Simulation summary

Within PBEsol on r2SCAN geometries, rhenium impurity atoms dissolved in NbAl₃ (niobium trialuminide) (space group I4/mmm) (chemical-potential range limited by precipitation of the pure elements or by vacancies forming spontaneously, without other compounds as competing phases) (remark: the same calculation in r2SCAN missed its lab check; this route is in doubt) is found to have an equilibrium E_a for Al-vacancy-assisted diffusion from the ground-state site, Nb-rich of 2.74 eV and an activation energy for Al-vacancy-mediated diffusion at equilibrium under Al-rich conditions, referenced to the most stable site of 5.57 eV.